Computed values

SnPtS4, 2D sheet, +3% uniaxial strain along a shortest lattice vector
functional: GLLB-SC
hole eff. mass (directional harmonic avg.): 0.575 m_e

calcium orthogermanate (space group P63mc, No. 186)
functional: LAK
remark: doubtful
hole eff. mass (directional harmonic avg.): 2.140 m_e